Calculated properties

We ran CCSD(T)//PBE0-D3(BJ) on the gas-phase reaction Rh(allyl)(chd) + H2 → RhH(chd) + propene (chd: 1,3-cyclohexadiene) (remark: not checked against measurements) and found that its molar enthalpy of reaction, Δ_rH_m, at 298 K is 123.6 kJ mol⁻¹.
We ran CCSD(T)//ωB97X-D3(BJ) on the gas-phase reaction CH3CH2OH + Si(NH2)4 → NH3 + Si(NH2)3(OCH2CH3) (second reactant: a molecular model of an amino group; surface modeled: silicon nitride) (remark: not checked against measurements) and found that its H(products) − H(reactants) at 298 K is -48.7 kJ mol⁻¹.
When the gas-phase reaction Al(CH3CH(CH3)O)(CH3)2 + SiCl(OSiH3)3 → Al(CH3)2Cl + Si(OSiH3)3(OCH(CH3)2) (second reactant: a molecular model of a chloride; surface modeled: silica) is calculated with PW6B95-D3(BJ)//ωB97X-D3(BJ) (remark: not checked against measurements), the H(products) − H(reactants) at 298 K is -50.6 kJ mol⁻¹.
When the gas-phase reaction Mg(thd)2 + H2O → Mg(OH)(thd) + Hthd (thd: 2,2,6,6-tetramethyl-3,5-heptanedionato) is calculated with r2SCAN-D4//PBE0-D3(BJ) (remark: not checked against measurements), the molar enthalpy of reaction, Δ_rH_m, at 298 K is 137.8 kJ mol⁻¹.